[harmonic transition-state theory on r2SCAN+rVV10//rev-vdW-DF2] the reaction SiHCl3* → SiHCl2* + Cl* on Si-terminated IrSi(011) (axes b < a < c) (remark: the same calculation in rev-vdW-DF2 missed its lab check on barriers; the path may rise further; only an estimate, as no saddle converged): log₁₀ of the forward rate constant kf (s⁻¹) at 200 °C = 11.0, log₁₀ of the forward rate constant kf (s⁻¹) at 300 °C = 11.2, log₁₀ of the forward rate constant kf (s⁻¹) at 400 °C = 11.3, common logarithm of the rate constant of the back reaction in s⁻¹ per site, at 300 °C and unit coverages = -6.4, log10 of the fraction of gas-phase collisions with the surface that lead to reaction at 300 °C = -0.4
[harmonic transition-state theory on RPBE//rev-vdW-DF2] F-transfer step from adsorbed Al(CH₃)₂F to the Mo(321) surface, Al(CH₃)₂F* → Al(CH₃)₂* + F*: log₁₀ of the forward rate constant kf (s⁻¹) at 200 °C = 13.0, log₁₀ of the forward rate constant kf (s⁻¹) at 300 °C = 13.1, log₁₀ of the forward rate constant kf (s⁻¹) at 400 °C = 13.1, common logarithm of the rate constant of the back reaction in s⁻¹ per site, at 300 °C and unit coverages = 7.8, log10 of the fraction of gas-phase collisions with the surface that lead to reaction at 300 °C = 0.0
[harmonic transition-state theory on RPBE//rev-vdW-DF2] elementary step Al(CH₃)₃I* + TiI₃* → Al(CH₃)₂I* + Ti(CH₃)I₃* on Al-terminated Al₃Ti(110) (remark: only an estimate, as no saddle converged): 200 °C forward rate constant per site at unit coverages, log10(k/s⁻¹) = 4.4, 300 °C forward rate constant per site at unit coverages, log10(k/s⁻¹) = 5.8, 400 °C forward rate constant per site at unit coverages, log10(k/s⁻¹) = 6.8
[harmonic transition-state theory on RPBE//rev-vdW-DF2] reaction Ru(Me-amd)2(CO)2* → Ru(Me-amd)2(CO)* + CO* on Ru(10-15), Me-amd: N,N'-dimethylacetamidinate (remark: DFT didn't follow the whole path): log₁₀ of the forward rate constant kf (s⁻¹) at 200 °C = 7.6, log₁₀ of the forward rate constant kf (s⁻¹) at 300 °C = 8.5, log₁₀ of the forward rate constant kf (s⁻¹) at 400 °C = 9.2, common logarithm of the rate constant of the back reaction in s⁻¹ per site, at 300 °C and unit coverages = -3.5, log10 of the fraction of gas-phase collisions with the surface that lead to reaction at 300 °C = -0.4
[harmonic transition-state theory on r2SCAN+rVV10//rev-vdW-DF2] cleavage of iodine from surface-bound AlFI, with AlF and I both staying adsorbed, on Al₃Ta(110) terminated by aluminum (remark: the same calculation in rev-vdW-DF2 missed its lab check on barriers; the saddle has no imaginary mode on a rigid slab): log₁₀ of the forward rate constant kf (s⁻¹) at 200 °C = 6.1, log₁₀ of the forward rate constant kf (s⁻¹) at 300 °C = 7.4, log₁₀ of the forward rate constant kf (s⁻¹) at 400 °C = 8.3, common logarithm of the rate constant of the back reaction in s⁻¹ per site, at 300 °C and unit coverages = 11.6
[harmonic transition-state theory on optB88-vdW//rev-vdW-DF2] surface reaction Al(CH₃)₃Cl_ads → Al(CH₃)₂Cl_ads + CH₃_ads over Rh(111) (remark: the same calculation in rev-vdW-DF2 missed its lab check on barriers; a pose with a barely broken bond is lower; an earlier saddle may be higher): log₁₀ of the forward rate constant kf (s⁻¹) at 200 °C = 12.6, log₁₀ of the forward rate constant kf (s⁻¹) at 300 °C = 12.7, log₁₀ of the forward rate constant kf (s⁻¹) at 400 °C = 12.8
[harmonic transition-state theory on optB88-vdW//rev-vdW-DF2] loss of one B atom from adsorbed BBB to the Al/Ir-terminated IrAl(110) surface, leaving B2* and B* (remark: the same calculation in rev-vdW-DF2 missed its lab check on barriers): log₁₀ of the forward rate constant kf (s⁻¹) at 200 °C = 0.3, log₁₀ of the forward rate constant kf (s⁻¹) at 300 °C = 2.5, log₁₀ of the forward rate constant kf (s⁻¹) at 400 °C = 4.1, common logarithm of the rate constant of the back reaction in s⁻¹ per site, at 300 °C and unit coverages = 5.3
[harmonic transition-state theory on rev-vdW-DF2] NO* → N* + O* on Al/Sc-terminated Al₃Sc(111) (remark: this method missed its lab check on barriers): log₁₀ of the forward rate constant kf (s⁻¹) at 200 °C = 11.1, log₁₀ of the forward rate constant kf (s⁻¹) at 300 °C = 11.5, log₁₀ of the forward rate constant kf (s⁻¹) at 400 °C = 11.8, common logarithm of the rate constant of the back reaction in s⁻¹ per site, at 300 °C and unit coverages = -19.3